Calculated properties

GGA-PBEsol run on tetragonal (P42/nmc) Hf0.5Zr0.5O2 with La on 12.5% of the cation sites and Nb on 12.5% of the cation sites, stress-free, one quasi-random Hf12Zr12La4Nb4O64 cell (remark: not checked against measurements) finished: shortest lattice parameter of the pseudocubic cell = 5.138 Å, b_pc (a_pc ≤ b_pc ≤ c_pc) = 5.147 Å, largest of the three pseudocubic cell lengths = 5.213 Å
r²SCAN run on t-phase HfO2 (space group P42/nmc) with 12.5 cation% Ce, clamped to the polar phase's (111) plane at 0% biaxial strain, in its own lowest orientation, one quasi-random Hf28Ce4O64 cell (remark: not checked against measurements; the tetragonal cell is distorted, and is tetragonal only on average) finished: shortest lattice parameter of the pseudocubic cell = 5.130 Å, b_pc (a_pc ≤ b_pc ≤ c_pc) = 5.142 Å, largest of the three pseudocubic cell lengths = 5.200 Å
r2SCAN+rVV10 run on monoclinic ZrO2, space group P21/c, doped with magnesium (3.12% of cation sites) and containing 1.56% compensating oxygen vacancies, clamped to the polar phase's (111) plane at +1% biaxial strain, in its own lowest orientation, one quasi-random Zr31MgO63 cell (remark: not checked against measurements; the monoclinic phase is strongly distorted) finished: shortest lattice parameter of the pseudocubic cell = 4.958 Å, b_pc (a_pc ≤ b_pc ≤ c_pc) = 5.111 Å, largest of the three pseudocubic cell lengths = 5.302 Å
r²SCAN run on monoclinic ZrO2, space group P21/c, doped with scandium (6.25% of cation sites) and containing 1.56% compensating oxygen vacancies, clamped to the polar phase's (001) plane at +2% biaxial strain, in its own lowest orientation, one quasi-random Zr30Sc2O63 cell (remark: not checked against measurements) finished: shortest lattice parameter of the pseudocubic cell = 5.167 Å, b_pc (a_pc ≤ b_pc ≤ c_pc) = 5.172 Å, largest of the three pseudocubic cell lengths = 5.382 Å